Computed values

TiGe (space group No. 63) | r²SCAN | density ρ: 6.26 g/cm3 | decomposition energy ΔEd (compound minus competing phases): 39 meV atom⁻¹ | cohesive energy: 4.90 eV/atom | DOS at the Fermi level: 0.45 per eV per atom; vs experimental value: TiGe (orthorhombic, Pmm2): density = 5.86 g/cm³